TmPd2Si2 (I4/mmm) was studied in r2SCAN, where its Tm-projected mean phonon frequency equals 88 cm⁻¹, its Pd-projected mean phonon frequency equals 132 cm⁻¹ and its Si-projected mean phonon frequency equals 306 cm⁻¹.